Within transition-state theory with Eckart tunneling on ωB97M-V//ωB97X-D3(BJ), the abstraction BBr3(g) + SiH3(g) → BBr2(g) + SiH3Br(g) is found to have a log₁₀ of the second-order rate constant (cm³ molecule⁻¹ s⁻¹) in the infinite-pressure limit at 100 °C of -18.0, a log₁₀ of the second-order rate constant (cm³ molecule⁻¹ s⁻¹) in the infinite-pressure limit at 200 °C of -17.1, a log₁₀ of the second-order rate constant (cm³ molecule⁻¹ s⁻¹) in the infinite-pressure limit at 300 °C of -16.5 and a log₁₀ of the second-order rate constant (cm³ molecule⁻¹ s⁻¹) in the infinite-pressure limit at 400 °C of -16.0.
Within transition-state theory with Eckart tunneling on PW6B95-D3(BJ)//ωB97X-D3(BJ), the gas-phase reaction RuO4 + HOSiH2OSiH2OH → RuO3(OSiH2OSiH2OH)(OH) (path: proton relay through the neighboring OH; second reactant: a molecular model of a pair of neighbouring silanols; surface modeled: silica) (remark: not checked against measurements; the direct proton transfer may be lower) is found to have a log₁₀ of the second-order rate constant (cm³ molecule⁻¹ s⁻¹) in the infinite-pressure limit at 100 °C of -34.1, a log₁₀ of the second-order rate constant (cm³ molecule⁻¹ s⁻¹) in the infinite-pressure limit at 200 °C of -30.3, a log₁₀ of the second-order rate constant (cm³ molecule⁻¹ s⁻¹) in the infinite-pressure limit at 300 °C of -27.8 and a log₁₀ of the second-order rate constant (cm³ molecule⁻¹ s⁻¹) in the infinite-pressure limit at 400 °C of -26.0.
Within transition-state theory with Eckart tunneling on PBE0-D3(BJ)//ωB97X-D3(BJ), the gas-phase formation of AlH(C2H5)2 and AlH2(C2H5) from Al(C2H5)3 and AlH3 via ligand exchange (remark: not checked against measurements; in ωB97M-V at 300 °C it's limited by collisions, so only an upper bound; overstated, as the saddle lies below the reactants; the pair may be trapped as a complex) is found to have a log₁₀ of the second-order rate constant (cm³ molecule⁻¹ s⁻¹) in the infinite-pressure limit at 100 °C of -9.4, a log₁₀ of the second-order rate constant (cm³ molecule⁻¹ s⁻¹) in the infinite-pressure limit at 200 °C of -9.3, a log₁₀ of the second-order rate constant (cm³ molecule⁻¹ s⁻¹) in the infinite-pressure limit at 300 °C of -9.3 and a log₁₀ of the second-order rate constant (cm³ molecule⁻¹ s⁻¹) in the infinite-pressure limit at 400 °C of -9.3.
the gas-phase oxidative addition PtCl2(CO)2 + SiH4 → PtH(SiH3)Cl2(CO)2 was studied in transition-state theory with Eckart tunneling on PBE0-D3(BJ)//ωB97X-D3(BJ) (remark: the same calculation in ωB97M-V missed its lab check on rates; may be far slower at low pressure), where its log₁₀ of the second-order rate constant (cm³ molecule⁻¹ s⁻¹) in the infinite-pressure limit at 100 °C equals -24.9, its log₁₀ of the second-order rate constant (cm³ molecule⁻¹ s⁻¹) in the infinite-pressure limit at 200 °C equals -22.2, its log₁₀ of the second-order rate constant (cm³ molecule⁻¹ s⁻¹) in the infinite-pressure limit at 300 °C equals -20.5 and its log₁₀ of the second-order rate constant (cm³ molecule⁻¹ s⁻¹) in the infinite-pressure limit at 400 °C equals -19.3.